{"compound": "IrLa2Pd", "space_group": "Fm-3m", "system": "manganese incorporated on the iridium sublattice, 1 in 8", "method": "hybrid DFT (HSE06)", "N(E) within ~0.4 eV of EF [states/eV per atom]": 0.528, "spin polarisation near the Fermi level [%]": -1.70, "total magnetic moment per cell [μ_B]": 4.007, "maximum spin magnetic moment on a single atom [μ_B]": 4.654}
{"compound": "Ca2Ga4InPt3", "space_group": "C222", "method": "HSE12s", "N(E) within ~0.4 eV of EF [states/eV per atom]": 0.378}
{"compound": "Hf6VBi2", "space_group": "P31m", "method": "hybrid DFT (HSE06)", "N(E) within ~0.4 eV of EF [states/eV per atom]": 0.573}
{"compound": "FeHf4Ir3", "space_group": "I4/mmm", "system": "neutral antisite iron on the hafnium sublattice, 32-atom cell", "method": "DFT (r2SCAN)", "N(E) within ~0.4 eV of EF [states/eV per atom]": 0.573, "spin polarisation near the Fermi level [%]": 9.14, "total magnetic moment per cell [μ_B]": 11.37, "maximum spin magnetic moment on a single atom [μ_B]": 3.430}